DFT results

- monoclinic Ga2O3, point defect Bi_Ga, charge +1, spin 1/2, on the Ga site with 6 O at a mean 2.00 Å, about Cs symmetry, nucleus: Bi with 6 O at 2.14 to 2.25 Å, part of the defect and with the most spin: r²SCAN on HSE06 geometries (remark: the isotropic part lacks core polarization) isotropic ²⁰⁹Bi hyperfine coupling a 28730 MHz, b for ²⁰⁹Bi (A∥ = a + 2b) -7.04 MHz